Q: What does r2SCAN meta-GGA give for LiIrBiAsO₆ in #146 (remark: doubtful: the cell and its end members may not have kept one structure)?
A: The mixing energy relative to LiIrBi₂O₆ and LiIrAs₂O₆ in the R3 structure is -67.69 meV atom⁻¹.